a slab model of the orthorhombic Pca21 HfO₂ (100) surface (free-standing, 6 cation layers) (c as the polar axis, biaxial strain of +1.5%, no adsorbates) was studied in r2SCAN+rVV10 (remark: not checked against measurements; it may have no barrier to the lower form; only metastable), where its mean bond length of O bound to 2 cations (at the surface) equals 2.02 Å, its mean Bader charge of O bound to 2 cations (at the surface) equals -1.27 e, its mean bond length of O bound to 3 cations (at the surface) equals 2.09 Å, its mean Bader charge of O bound to 3 cations (at the surface) equals -1.31 e, its mean bond length of O bound to 4 cations (at the surface) equals 2.24 Å and its mean Bader charge of O bound to 4 cations (at the surface) equals -1.34 e. Within r2SCAN+rVV10, a free-standing (001) film of 6 cation layers cut from polar orthorhombic (Pca21) Hf0.5Zr0.5O2 (polar axis c, Hf and Zr in alternate planes, with 1 × (OH⁻ added on the positive face and H⁺ added on the negative face) per 26 Å² cell) (remark: not checked against measurements) is found to have a mean bond length of O bound to 2 cations (at the polarization's positive face) of 2.00 Å, a mean Bader charge of O bound to 2 cations (at the polarization's positive face) of -1.29 e, a mean bond length of O bound to 4 cations (at the polarization's positive face) of 2.21 Å, a mean Bader charge of O bound to 4 cations (at the polarization's positive face) of -1.36 e, a mean bond length of OH bound to 2 cations (at the polarization's positive face) of 2.24 Å and a mean Bader charge of OH bound to 2 cations (at the polarization's positive face) of -0.71 e.